thallium mercury tin selenide Tl₂HgSnSe₄ [I-42m, tetragonal], temperature: 300, carriers: holes, doping: 19; AMSET in r2SCAN with spin-orbit coupling; μp at 300 K from AMSET 21 cm²/(V s); Seebeck coefficient calculated with AMSET at 300 K and a hole concentration of 10¹⁹ cm⁻³ 226 μV/K